Simulation summary

a-InGaZnO (In:Ga:Zn = 2:1:3), O atom (bonded to 1 In and 2 Ga; 2.96 Å from the defect) at an O vacancy holding one H (charge -1; as H on metal; the missing O was bonded to 1 In and 3 Zn; nearest metals In at 1.6 Å, Zn at 2.0 Å, Zn at 2.0 Å, Zn at 2.2 Å and Zn at 3.1 Å) by HSE06 on r2SCAN geometries (remark: such values missed their lab check; a learned potential made the glass; it may ionize in a larger cell; metals trap two of the electrons, and in HSE06 such forms are almost never as stable as charge +1) => quadrupole coupling C_Q of ¹⁷O 4.58 MHz
a-Ga-Zn-O (cation ratio Ga:Zn = 2:1), Zn atom (bonded to 5 O; 3.06 Å from the defect) at an O vacancy (charge 0; the missing O was bonded to 2 Ga and 1 Zn; nearest metals Ga at 1.4 Å, Ga at 1.5 Å, Zn at 2.1 Å, Zn at 3.1 Å and Ga at 3.1 Å) by HSE06 on r2SCAN geometries (remark: such values missed their lab check; a learned potential made the glass) => quadrupole coupling C_Q of ⁶⁷Zn -8.4 MHz